First-principles data

Ag2In4BiSbTe4 (space group C222, no. 21)
functional: PET-MAD-S 1.6+D3(BJ) (machine-learned potential)
formation enthalpy: -0.26 eV/atom

VNi (space group Amm2, no. 38)
functional: RPA@PBEsol
remark: doubtful: it includes the strain energy of another functional's geometry
formation enthalpy: -0.10 eV/atom

Zr6C2N (space group P-31m, no. 162)
functional: r2SCAN
formation enthalpy: -0.95 eV/atom

CdHgZn2S4 (space group I-42m, no. 121)
functional: SOGGA
remark: doubtful: it includes the strain energy of another functional's geometry
formation enthalpy: -0.55 eV/atom